Computed values

ωB97X-D3(BJ) gives the transition state for conversion of ZrCl₃F and HF into ZrCl₂F₂ and HCl by homogeneous vapor-phase protonolysis (singlet path) a breaking Zr–Cl bond length of 2.63 angstrom, a Zr-Cl Mayer bond order (breaking bond) of 0.55, a breaking H–F bond length of 1.20 angstrom, a H-F Mayer bond order (breaking bond) of 0.38, a length of the developing zirconium–fluorine bond of 2.11 angstrom and a Mayer bond order of the forming Zr-F bond of 0.51.